First-principles data

HSE06 run on interstitial H near the interface of orthorhombic Hf0.5Zr0.5O2(100) on amorphous SiO2, 2.8 Å into the amorphous SiO2 from interface 2, bonded to 1 O at charge +1, bonded to 1 Si + 1 Zr at charge -1 (remark: one site in one model; this method missed its lab check) finished: Fermi contact coupling of 1H at the atom carrying the most spin, charge state 0 = 1452.8 MHz
HSE06 run on interstitial H near the interface of amorphous SiO2 on amorphous InGaZnO4, 5.7 Å into the amorphous SiO2 from interface 1, bonded to 1 O at charge +1, bonded to 1 Si at charge -1 (remark: one site in one model; this method missed its lab check) finished: Fermi contact coupling of 1H at the atom carrying the most spin, charge state 0 = 1456.0 MHz
HSE06 run on interstitial H near SiO2 on Si-strained Si0.75Ge0.25(001), site in a-SiO2 at 5.6 Å from interface no. 1, bound to 1 O in the +1 state and to 1 Si in the -1 state (remark: one site in one model; this method missed its lab check) finished: Fermi contact coupling of 1H at the atom carrying the most spin, charge state 0 = 1466.8 MHz